compound & space group & case & functional & remark & result \\
\hline
tungsten & Im-3m, no. 229 & randomly distributed substitutional Ta on W sites, 12.0 for every 100 atomic sites of the perfect crystal & LDA on PBEsol geometries & - & density of states at the Fermi level 0.37 states/(eV atom) \\
titanium disilicide & Cmcm, no. 63 & isolated 4.28 nm thick (010) slab, 31 atomic planes, both surfaces ending in Si 1.99 Å above the adjacent Ti plane as cut & RPBE on rescaled r2SCAN geometries & - & density of states at the Fermi level 0.346 states/(eV atom) \\
Ir & Fm-3m & randomly placed I atoms on Ir sites, 2.9 per 100 lattice sites & DFT (PBEsol) & - & density of states at the Fermi level 0.91 states/(eV atom) \\
NiAl & Pm-3m & randomly placed Re atoms on Ni sites, 11.8 per 100 lattice sites, or 24% of the Ni sites & LDA on PBEsol geometries & - & density of states at the Fermi level 0.47 states/(eV atom) \\
copper dialuminide & I4/mcm, no. 140 & isolated 0.8 nm thick (100) slab, 8 atomic layers, Al termination on both faces, as-cut d$_{12}$ = 1.09 Å to the subsurface Al layer, ordered H overlayer on the top face, coverage 3.5 atoms nm⁻² & PBEsol on rescaled r2SCAN geometries & - & N(E$_{F}$) per atom of the conductor 0.353 states/(eV atom) \\
Cu$_{2}$Al$_{3}$ & P-3m1, no. 164 & unsupported nanowire of diameter 0.48 nm with its axis along [10-10], made, Al$_{5}$Cu$_{4}$ per period, 9 atoms in total & r2SCAN meta-GGA & partly reconstructed from the ideal cut & density of states at the Fermi level 0.265 states/(eV atom) \\
zirconium nitride & Fm-3m, no. 225 & isolated 2.98 nm thick (100) slab, 13-layer slab & PBEsol on rescaled r2SCAN geometries & - & density of states at the Fermi level 0.316 states/(eV atom) \\